DFT results

1. BaSr3S2H4 (space group Cm): DFT-HSE06 calculated band-gap energy 2.82 eV
2. tetragonal BaGeP2 (space group I-42d, No. 122): PBEsol+D3(BJ) calculated band-gap energy 0.22 eV